Calculated properties

HSE06 gives near-interface oxygen vacancy in a-La2O3/a-SiO2 (1.6 Å into the amorphous SiO2 from interface 1, at a site bonded to 2 Si) (remark: one site in one model; a metastable level; a nearby site is lower; a lower state of another sort isn't counted; this method missed its lab check; includes rebonding) a vertical transition level relative to the a-La2O3 valence band maximum, q = +1 → 0 of 4.58 eV, an E_relax after vertical transition (+1 → 0) of 3.88 eV and a configuration-coordinate difference ΔQ between the +1 and 0 charge states of 11.3 amu^½ Å.